PBE predicts that Ga₃AlAs₄ (Pmm2, orthorhombic) (+2% biaxial strain in the (100) plane) has a strain-induced change in total energy of 8.015 meV per atom and a half-trace of the in-plane stress tensor (compression negative) of 2.634 GPa.
PBEsol gives K₂AgGaCl₆ (Fm3̄m, cubic) (-1% biaxial strain in the (111) plane) a strain-induced change in total energy of 0.935 meV per atom and a half-trace of the in-plane stress tensor (compression negative) of -0.404 GPa.
optB88-vdW gives WS₂ (P6₃/mmc, hexagonal) (+3.6% biaxial strain in the (0001) plane, other dimensions held) a strain-induced change in total energy of 41.19 meV per atom and a half-trace of the in-plane stress tensor (compression negative) of 9.243 GPa.
PBEsol gives D019 YAl₃ (-1.2% biaxial strain in the (0001) plane) (remark: doubtful) a strain-induced change in total energy of 3.167 meV per atom.
PET-OMAD-S (machine-learned potential) predicts that TiW₃C₂N₂ (P3m1, trigonal) (+1.6% uniaxial strain along [1-100]) has a strain-induced change in total energy of 3.896 meV per atom and a longitudinal stress in uniaxial tension (+) or compression (−) of 7.660 GPa.
SevenNet-0 (machine-learned potential) gives InGa3As2Sb2 (Pm) (+1.12% shear strain between [001] and [010]) a strain-induced change in total energy of 0.199 meV per atom and a σ_shear of 0.201 GPa.
PET-OMAD-S (machine-learned potential) gives ScTaInC (P6₃mc, hexagonal) (+1.6% biaxial strain in the (0001) plane) a strain-induced change in total energy of 6.483 meV per atom and a half-trace of the in-plane stress tensor (compression negative) of 3.905 GPa.
PET-MAD-S 1.6 (machine-learned potential) gives GeSi2 (P-3m1) (-2.4% biaxial strain in the (0001) plane) a strain-induced change in total energy of 14.84 meV per atom and a half-trace of the in-plane stress tensor (compression negative) of -4.910 GPa.
GFN1-xTB (tight binding) predicts that B₆N₃AsP₂ (Cm, monoclinic) (+1% biaxial strain in the (001) plane) has a strain-induced change in total energy of 3.222 meV per atom and a half-trace of the in-plane stress tensor (compression negative) of 5.577 GPa.
Stillinger-Weber (force field) gives Cd₆S₅Se (P3m1, trigonal) (+0.8% biaxial strain in the (10-10) plane) a strain-induced change in total energy of 1.292 meV per atom and a half-trace of the in-plane stress tensor (compression negative) of 1.021 GPa.
rigid-ion Morse (force field) predicts that rutile GeO₂ (P4₂/mnm, tetragonal) (+0.8% biaxial strain in the (001) plane) has a strain-induced change in total energy of 1.815 meV per atom and a half-trace of the in-plane stress tensor (compression negative) of 3.802 GPa.
PBE gives a freestanding sheet of GaS (+1.2% biaxial strain in its plane) a strain-induced change in total energy of 2.116 meV per atom and a mean in-plane 2D stress (positive = tensile) of 1.105 N/m.
PBEsol gives W2MoO9 (P-3m1) (+1.5% uniaxial strain along [0001]) a strain-induced change in total energy of 1.667 meV per atom and a longitudinal stress in uniaxial tension (+) or compression (−) of 2.843 GPa.
PBE predicts that TiGe₂O₆ (C2, monoclinic) (-3% biaxial strain in the (010) plane) has a strain-induced change in total energy of 6.397 meV per atom and a half-trace of the in-plane stress tensor (compression negative) of -1.848 GPa.
PET-OMAD-S (machine-learned potential) predicts that PbCdSSe (R3m, rhombohedral) (+2% biaxial strain in the (11-20) plane) has a strain-induced change in total energy of 5.071 meV per atom and a half-trace of the in-plane stress tensor (compression negative) of 1.646 GPa.
LDA gives Zn₂SnGeO₆ (R3, rhombohedral) (-2.4% biaxial strain in the (0001) plane) (remark: doubtful) a strain-induced change in total energy of 16.51 meV per atom.
PET-OMat-S (machine-learned potential) predicts that SnSi3 (P-3m1) (-1% biaxial strain in the (10-10) plane) has a strain-induced change in total energy of 2.373 meV per atom and a half-trace of the in-plane stress tensor (compression negative) of -1.556 GPa.
r2SCAN predicts that SiGeO₄ (I4₁md, tetragonal) (+2% uniaxial strain along [001], other dimensions held) has a strain-induced change in total energy of 6.901 meV per atom and a longitudinal stress in uniaxial tension (+) or compression (−) of 12.63 GPa.
PET-OMAD-S+D3(BJ) (machine-learned potential) gives Pb₂HfTiO₆ (I4mm, tetragonal) (-1% biaxial strain in the (100) plane) a strain-induced change in total energy of 2.113 meV per atom and a half-trace of the in-plane stress tensor (compression negative) of -2.644 GPa.
AM05 gives cubic perovskite BaZrO₃ (+4.5% biaxial strain in the (001) plane) a strain-induced change in total energy of 56.01 meV per atom and a half-trace of the in-plane stress tensor (compression negative) of 12.40 GPa.
PBEsol gives ferroelectric NaNO₂ (+4.5% shear strain between [001] and [100]) a strain-induced change in total energy of 0.418 meV per atom and a σ_shear of 0.218 GPa.
SevenNet-l3i5 (machine-learned potential) predicts that Sc₄InN₅ (C2/m, monoclinic) (+2% biaxial strain in the (001) plane, other dimensions held) has a strain-induced change in total energy of 12.75 meV per atom and a half-trace of the in-plane stress tensor (compression negative) of 8.181 GPa.
r2SCAN gives CuCoPtNi (Pmmm, orthorhombic) (+1.5% biaxial strain in the (100) plane) (remark: doubtful: it includes the strain energy of another functional's geometry) a strain-induced change in total energy of -16.43 meV per atom.
PBEsol gives Mg₄ZrTiO₈ (C2/m, monoclinic) (+3% uniaxial strain along [001]) a strain-induced change in total energy of 7.438 meV per atom and a longitudinal stress in uniaxial tension (+) or compression (−) of 7.138 GPa.
r2SCAN gives Sc₂Ti₂O₇ (C2/m, monoclinic) (-0.75% biaxial strain in the (010) plane) a strain-induced change in total energy of 1.130 meV per atom and a half-trace of the in-plane stress tensor (compression negative) of -1.665 GPa.
PET-MAD-S 1.6+D3(BJ) (machine-learned potential) gives a freestanding sheet of BiInBr₆ (+2.4% biaxial strain in its plane) a strain-induced change in total energy of 4.122 meV per atom and a mean in-plane 2D stress (positive = tensile) of 0.500 N/m.
rVV10 predicts that CaSe₂ (I4/mmm, tetragonal) (+1% uniaxial strain along [001]) has a strain-induced change in total energy of 0.304 meV per atom and a longitudinal stress in uniaxial tension (+) or compression (−) of 0.355 GPa.
MACE-MPA-0 (machine-learned potential) gives a freestanding sheet of TaMoSeTe₃ (+2% uniaxial strain in its plane, at right angles to a shortest lattice vector) a strain-induced change in total energy of 2.544 meV per atom and an in-plane uniaxial stress (+ tensile, − compressive) of 1.085 N/m.
SevenNet-0+D3(BJ) (machine-learned potential) gives WSeTe (P3̄m1, trigonal) (-1% biaxial strain in the (0001) plane) a strain-induced change in total energy of 2.239 meV per atom and a half-trace of the in-plane stress tensor (compression negative) of -1.606 GPa.
SevenNet-0 (machine-learned potential) predicts that MgHf₂O₅ (Cmcm, orthorhombic) (-2.4% uniaxial strain along [010]) has a strain-induced change in total energy of 4.514 meV per atom and a longitudinal stress in uniaxial tension (+) or compression (−) of -4.368 GPa.
PET-MAD-S 1.6+D3(BJ) (machine-learned potential) predicts that monoclinic InSe (+3.6% biaxial strain in the (001) plane) has a strain-induced change in total energy of 13.14 meV per atom and a half-trace of the in-plane stress tensor (compression negative) of 2.260 GPa.
rigid-ion Morse (force field) predicts that BaSrZr₂O₆ (R3m, rhombohedral) (+1.5% biaxial strain in the (0001) plane) (remark: doubtful) has a strain-induced change in total energy of 5.944 meV per atom and a half-trace of the in-plane stress tensor (compression negative) of 4.280 GPa.